Calculated properties

W adatom on substrate-free graphene with a V$_{2}$ (divacancy) defect
functional: rev-vdW-DF2 on r2SCAN+rVV10 geometries
remark: the same calculation in r2SCAN+rVV10 missed its lab check
maximum binding energy over all sites, relative to the free atom (positive = bound): 8.56 eV
relative energy of the permeation transition state (reference: isolated atom): -6.77 eV
ΔE at the most stable site, relative to an adatom on the defect-free sheet: -7.89 eV
ΔE$_{TS}$ for passing through the sheet (ref. adatom on pristine sheet): -6.10 eV